Simulation summary

Within rev-vdW-DF2//r2SCAN+rVV10, the reaction GaCl3 → GaCl2* + Cl* at a full inhibitor layer of aniline (bound by aniline → C6H6N* + ½ H2; 4.5 per nm²) on bare TiN(100) (1.78 nm² cell) (remark: not checked against measurements; other bonds change too) is found to have a reaction energy from the separated reactants to the adsorbed products of -0.12 eV. The reaction O-H* + Hf(NMe2)4 → O-Hf(NMe2)3* + HNMe2 (Hf(NMe2)4 = tetrakis(dimethylamido)hafnium) at a full inhibitor layer of 1-hexyne (bound by BuCCH + OH* → C6H9* + H2O; 5.0 per nm²), less one molecule per cell, on a-HfO2 slab with 6.7 surface OH per nm² (1.19 nm² cell) was studied in HSE06-D3(BJ)//r2SCAN+rVV10 (remark: not checked against measurements; a surface atom is drawn up, over an unknown barrier; one patch of a glass that a learned potential made), where its reaction energy from the separated reactants to the adsorbed products equals 0.00 eV. The reaction [C5H5N]* + Ru(tmm)(CO)3 → [C5H5N]Ru(tmm)(CO)2* + CO (Ru(tmm)(CO)3 = tricarbonyl(trimethylenemethane)ruthenium) at a full inhibitor layer of pyridine (bound by pyridine → C5H4N* + H*; 2.0 per nm²) on model native oxide of Mo: a-MoO3, 4.1 OH nm⁻² (1.46 nm² cell) was studied in HSE06-D3(BJ)//r2SCAN+rVV10 (remark: not checked against measurements; one patch of a glass that a learned potential made), where its overall energy change of reaction from isolated reactants to isolated products equals 1.30 eV. The reaction MoO2Cl2 → MoOCl2(H)* + O* (in which the surface's Si-Ge bond parts, with what it took from the surface in brackets) at a full inhibitor layer of (dimethylamino)trimethylsilane (bound by SiMe3(NMe2) + H* → SiC3H9* + C2H7N; 3.3 per nm²) on Si0.5Ge0.5(100), with OH on each dimer's Si and H on its Ge, on alternate sides of the row (1.22 nm² cell) was studied in r2SCAN+rVV10 (remark: not checked against measurements; one random arrangement of the alloy; other bonds change too), where its reaction energy from the separated reactants to the adsorbed products equals 0.18 eV. Within r2SCAN+rVV10, the reaction Ru(tmm)(CO)3 → Ru(tmm)(CO)2* + CO (Ru(tmm)(CO)3 = tricarbonyl(trimethylenemethane)ruthenium) on 4H-SiC(0001), with one H on each top Si atom (0.98 nm² cell) (remark: not checked against measurements; on the hexagonally stacked one of this polytype's two terraces) is found to have a reaction energy from the separated reactants to the adsorbed products of 1.06 eV, an overall energy change of reaction from isolated reactants to isolated products of 1.19 eV and a ΔE_des (gaseous product) of 0.13 eV. Within HSE06-D3(BJ)//r2SCAN+rVV10, the reaction [C8H18O3P]* + Mo(CO)6 → [C8H18O3P]Mo(CO)5* + CO at a full inhibitor layer of octylphosphonic acid (bound by OctPO3H2 + OH* → PC8H18O3* + H2O; 4.1 per nm²) on a-SiO2 slab with 4.1 surface OH per nm² (1.45 nm² cell) (remark: not checked against measurements; one patch of a glass that a learned potential made; the slab has a lower form) is found to have a reaction energy from the separated reactants to the adsorbed products of 2.80 eV and an overall energy change of reaction from isolated reactants to isolated products of 2.44 eV. The reaction CoCp(CO)2 → Co(C5H5)(CO)* + CO* (CoCp(CO)2 = dicarbonyl(cyclopentadienyl)cobalt) at a full inhibitor layer of butanethiol (bound by BuSH → C4H9S* + ½ H2; 6.1 per nm²), less one molecule per cell, on bare Cu(111) surface (1.48 nm² cell) was studied in rev-vdW-DF2//r2SCAN+rVV10 (remark: not checked against measurements), where its reaction energy from the separated reactants to the adsorbed products equals 1.43 eV. The reaction InCp → In* + C5H5* (InCp = (cyclopentadienyl)indium) at a full inhibitor layer of (dimethylamino)trimethylsilane (bound by SiMe3(NMe2) → SiC5H14N* + ½ H2; 2.0 per nm²) on bare Mo(110) surface (1.54 nm² cell) was studied in rev-vdW-DF2//r2SCAN+rVV10 (remark: not checked against measurements; the inhibitors move aside, over an unknown barrier), where its reaction energy from the separated reactants to the adsorbed products equals -1.72 eV. The reaction Hf(NMe2)4 → C8H23HfN4* + H* (by C-H scission; Hf(NMe2)4 = tetrakis(dimethylamido)hafnium) at a full inhibitor layer of (tert-butyl)(dimethylamino)dimethylsilane (bound by SiMe2(tBu)(NMe2) → SiC8H20N* + ½ H2; 2.0 per nm²) on bare W(110) (1.48 nm² cell) was studied in rev-vdW-DF2//r2SCAN+rVV10 (remark: not checked against measurements; a product has no bond to the surface, and might desorb; the inhibitors move aside, over an unknown barrier), where its reaction energy from the separated reactants to the adsorbed products equals 1.47 eV. Within RPBE//r2SCAN+rVV10, the reaction RuO4 → RuO3* + O* (with further changes of bonds) on pristine Si–Co–Si trilayer-terminated CoSi2(111) (1.10 nm² cell) (remark: not checked against measurements; other bonds change too) is found to have a reaction energy from the separated reactants to the adsorbed products of -5.28 eV. The reaction Ru(tmm)(CO)3 → Ru(CO)3* + tmm* (Ru(tmm)(CO)3 = tricarbonyl(trimethylenemethane)ruthenium) on Ru(0001) precovered with one monolayer of H in threefold fcc hollows (1.01 nm² cell) was studied in r2SCAN+rVV10 (remark: not checked against measurements), where its reaction energy from the separated reactants to the adsorbed products equals 0.41 eV. The reaction Mo(CO)6 → MoC6O6* (in which the surface's O-H bond parts) on (0001)-oriented wurtzite ZnO with a hydroxyl-terminated surface carrying 5.6 bridged OH groups/nm² (1.08 nm² cell) was studied in optB88-vdW//r2SCAN+rVV10 (remark: not checked against measurements; the polar slab has an unscreened field), where its energy of the adsorbed products relative to the separated reactants, with surface annealing equals -1.28 eV. The reaction N-H* + Hf(OtBu)4 → N-Hf(OtBu)3* + tBuOH (Hf(OtBu)4 = tetrakis(tert-butoxo)hafnium) on amorphous Si3N4 with 4.3 F and 4.3 NH per nm² (1.16 nm² cell) was studied in optB88-vdW//r2SCAN+rVV10 (remark: not checked against measurements; its edge-sharing tetrahedra may be unusually reactive; one patch of a glass that a learned potential made; the slab has a lower form), where its reaction energy from the separated reactants to the adsorbed products equals -1.59 eV, its overall energy change of reaction from isolated reactants to isolated products equals -0.65 eV and its ΔE_des (gaseous product) equals 0.94 eV. The reaction Ru(dmpd)* + H2 → RuH(dmpd)* + H* (with that H on an atom that held the fragment) on amorphous WO3 with 4.1 OH per nm² (a model of tungsten's native oxide), carrying the product of O-H* + Ru(dmpd)2 → O-Ru(dmpd)* + Hdmpd (1.46 nm² cell) was studied in optB88-vdW//r2SCAN+rVV10 (remark: not checked against measurements; one patch of a glass that a learned potential made; the path was followed in a higher electronic state; the precursor's own reaction is doubtful), where its energy of the adsorbed products relative to the separated reactants, with surface annealing equals 0.57 eV. The reaction Ru(acac)3 → Ru(acac)2* + acac* (Ru(acac)3 = tris(acetylacetonato)ruthenium) on bare Co(0001) surface (1.47 nm² cell) was studied in RPBE//r2SCAN+rVV10 (remark: not checked against measurements), where its energy of the adsorbed products relative to the separated reactants, with surface annealing equals 2.03 eV. The reaction HfCp2Cl2 → Hf(C5H5)2Cl* + Cl* (HfCp2Cl2 = dichlorobis(cyclopentadienyl)hafnium) on amorphous RuO2 film on Ru(0001) bearing 3.8 OH/nm² (model of the native oxide on Ru) (1.57 nm² cell) was studied in RPBE//r2SCAN+rVV10 (remark: not checked against measurements; its electronic state is in doubt; one patch of a glass that a learned potential made), where its reaction energy from the separated reactants to the adsorbed products equals 0.58 eV.